Computed values

P substituting for Si at the coincidence interface of tetragonal MoSi₂(110) with Ti-terminated TiN(111), one solute atom per 0.71 nm², matched at 4:9 surface cells, rotated by 0.1°, TiN strained by 0.9% and 0.6%
functional: r²SCAN
remark: not checked against measurements; an idealized interface, with no sites tried inside the TiN; the conductor would break within itself first
ΔEFS of a substitutional solute, bulk MoSi₂ site to MoSi₂ fracture surface (negative if bound): -0.43 eV